First-principles data

- Pca2_1 ZrO2 (001) slab in vacuum (8 cation layers), polar c axis, in-plane lattice parameters relaxed, as-cut surface areas, clean surfaces, faces labeled by the as-cut polarization: r2SCAN+rVV10 (remark: not checked against measurements; the film left that phase as it relaxed, and what it became depends on the search) average cation Bader charge in cation layer 1 (counted from the positive polar surface) 2.61 e, average cation Bader charge in cation layer 2 (counted from the positive polar surface) 2.67 e, average cation Bader charge in cation layer 3 (counted from the positive polar surface) 2.67 e, average cation Bader charge in cation layer 4 (counted from the positive polar surface) 2.67 e, average cation Bader charge in cation layer 5 (counted from the positive polar surface) 2.67 e, average cation Bader charge in cation layer 6 (counted from the positive polar surface) 2.67 e
- a free-standing (001) film of 2 cation layers cut from tetragonal (P42/nmc) Hf0.5Zr0.5O2, indexed on a 3.6 × 3.6 × 5.2 Å cell, Hf and Zr in alternate planes, with 2 × (O replaced by 2 F) on each face per 26 Å² cell: r2SCAN+rVV10 (remark: not checked against measurements; the film left that phase as it relaxed, and what it became depends on the search) layer-averaged cation Bader charge (cation layer 1 from the surface, mean of top and bottom) 2.78 e
- Pca2_1 HfO2 (101) slab in vacuum (8 cation layers), polar axis c, with 1 × (3 O replaced by 2 N) on each face per 36 Å² cell, faces named by its polarization as cut: r2SCAN+rVV10 (remark: not checked against measurements; the film left that phase as it relaxed, and what it became depends on the search) average cation Bader charge in cation layer 1 (counted from the positive polar surface) 2.45 e, average cation Bader charge in cation layer 2 (counted from the positive polar surface) 2.57 e, average cation Bader charge in cation layer 3 (counted from the positive polar surface) 2.63 e, average cation Bader charge in cation layer 4 (counted from the positive polar surface) 2.66 e, average cation Bader charge in cation layer 5 (counted from the positive polar surface) 2.66 e, average cation Bader charge in cation layer 6 (counted from the positive polar surface) 2.63 e